Calculated properties

[DFT (r2SCAN)] monoclinic Mn-Fe-Ga compound Mn4FeGa (C2/m), no spin: volume = 11 Å³ per atom
[DFT (r2SCAN)] CaAu3Sn2 (C2/m): volume = 22 Å³ per atom